Simulation summary

Q: What does optB88-vdW give for YAu2Ge2 (space group I4/mmm)?
A: The atomic volume is 20.6 Å³ per atom.

Task: estimate the DFT (LDA) result for Sb2Ga2PAs3 (space group Pmm2).
Answer: atomic volume 26.1 Å³ per atom